Computed values

compound, space group, case, experiment, method, remark, result
WSiC2, P6_3mc, "P at the C position (PC) (4-fold site), 1-in-16 replacement", -, r2SCAN meta-GGA, "doubtful: the average over energy may be far from the value at the Fermi level itself, and can even change the other way", DOS near EF (about ±0.4 eV) 0.356 states/eV per atom
ordered ZnS0.4Se0.4Te0.2(100), I-4m2, 8.1 Å thick film, -, AM05, -, electron affinity (EA) 3.36 eV
Na4H3F, P4/mmm, -, -, DFT (PBEsol), -, cell volume per atom 13.4 A^3/atom
zinc-blende indium(III) phosphide, F-43m, -, "band gap 1.42 eV (zincblende, 0 K)", DFT-LDA, -, theoretical Eg^dir 0.563 eV
Fe2Co2PtNi, Amm2, "(010) surface, 3.6 Å film", -, DFT (PBEsol), -, workfunction 4.86 eV
vanadium diselenide, P-3m1, "freestanding sheet, 1L nanosheet", -, MACE-MPA-0 (machine-learned potential), doubtful: it includes the strain energy of another functional's geometry, formation energy per atom -0.69 eV atom⁻¹
ZnMg2Si3N6(010), Cm, 13.8 Å thick film, -, HSE06@PBE, -, electron affinity (EA) 2.99 eV
ZIS, I-4, "Sn at the In position (SnIn) (site 1 of 2), 10% Sn doping", -, r2SCAN meta-GGA, -, M_tot per cell 0.997 μ_B; maximum atom-resolved spin moment 0.182 μ_B
ordered Hf0.5Zr2.5SiO8, I-4m2, -, -, r2SCAN meta-GGA, -, electron effective mass m* 2.70 m_e
zinc-blende GaN, F-43m, "(110) surface, 6.4 Å film", "GaN (wurtzite, P63mc): electron affinity 4.1 eV (298 K)", BLYP, -, electron affinity (EA) 4.15 eV
half-Heusler SnInLi(110), -, 7.1 Å thick film, -, DFT (PBEsol), -, average nearest-neighbour interatomic distance 2.881 angstrom; slab thickness d between the centres of the outermost atoms 5.364 angstrom; minimum interatomic distance 2.847 angstrom
NaInF4, R-3m, "Ca substituting for In, 1 in 4", -, PET-OMat-S (machine-learned potential), -, ΔE_sub -1.29 eV
tin triphosphide, R-3m, "neutral native P interstitial (P_i), in the phosphorus-rich limit, using a cell of 32 atoms", -, RPBE+D3, doubtful: it includes the strain energy of another functional's geometry, E_f 1.79 eV
Zn3CrAs2Cl2, Cmm2, "neutral missing As atom (VAs), 32-atom supercell, referenced to the pure elements", -, r2SCAN+rVV10, doubtful: it includes the strain energy of another functional's geometry, E_f 1.90 eV
ordered NiGe0.5Si0.5(010), P2_1/m, 10.1 Å thick film, -, LDA (VWN), doubtful: it includes the strain energy of another functional's geometry, surface energy σ 2.03 J m-2
ordered Ta0.5Nb0.5OS, Cm, -, -, DFT (PBE), -, DOS near EF (about ±0.2 eV) 0.431 states/eV per atom
Ni2CoSi6, P-3m1, -, -, DFT-LDA, doubtful: it includes the strain energy of another functional's geometry, formation energy per atom -0.45 eV atom⁻¹
K4ZnP2, R-3m, "(11-20) surface, 11.3 Å film", -, PBE+D3, -, electron affinity (EA) 2.18 eV
FeCo(010), Cmmm, 4.0 Å thick film, -, DFT (PBEsol), -, spin polarization ratio near the Fermi energy -63.30 %; maximum atom-resolved spin moment 2.850 μ_B
AlIn2P3, P-3m1, "neutral missing In atom (VIn), periodic cell with 24 atoms", -, RPBE, -, DOS near EF (about ±0.4 eV) 0.542 states/eV per atom
Hf3SSe5, P3m1, "As at the Se position (AsSe) (site 1 of 5), 1-in-20 replacement", -, r2SCAN+D3(BJ), "doubtful: the moment doesn't fit the electron count, so bands are partly filled on this k-mesh", theoretical largest energy gap near the Fermi level 0.220 eV; theoretical HOMO-LUMO energy gap ΔEHL 0.000 eV
ordered Sn0.5Si0.5O2(010), Cmmm, 13.0 Å thick film, -, PBEsol+D3(BJ), -, theoretical Eg 1.36 eV
ε-FeSi-type nickel monosilicide(001), -, 4.5 Å thick film, -, vdW-DF-cx, -, DOS near EF (about ±0.2 eV) 0.405 states/eV per atom
monoclinic AlGaO3(110), -, 11.6 Å thick film, -, DFT (PBE), -, IP 5.81 eV
WMo2C3, P-6m2, "neutral W vacancy, 24-atom cell", -, r2SCAN meta-GGA, -, mean radial displacement of the defect's first coordination shell (positive outward) 0.089 angstrom; largest displacement of a host atom 0.092 angstrom
Ga3AsSb2, P3m1, "Sn at the Ga position (SnGa) (next to 4 Sb), 1-in-12 replacement", -, r2SCAN meta-GGA, -, DOS near EF (about ±0.4 eV) 0.122 states/eV per atom
WMoN2, P-3m1, "(10-10) surface, 4.9 Å film", -, DFT (PBEsol), -, surface energy σ 2.05 J m-2
NiAs-type aluminum arsenide(11-20), P6_3/mmc, 3.7 Å thick film, -, PET-OMat-S (machine-learned potential), -, surface energy σ 0.11 J m-2
zinc-blende silicon carbide(110), -, "slab thickness 6.1 Å, H-passivated", -, DFT (PBE), doubtful: it includes the strain energy of another functional's geometry, surface energy referenced to the bulk and molecular H2 -0.160 J m-2
ordered Ge0.5Si2.5P2N2, Pm, -, -, DFT (PBE), -, average bond length from N to its 3 closest atoms 1.817 angstrom; average bond length from P to its 3 closest atoms 2.262 angstrom
ordered In0.25Ga0.25Al0.5N, Pm, "C at the N position (CN) (next to 3 Al and 1 Ga), 12.5% C doping", -, HSEsol, doubtful, theoretical largest energy gap near the Fermi level 1.766 eV
MoWNb(010), Fmm2, 11.2 Å thick film, -, DFT (PBE), -, workfunction 4.73 eV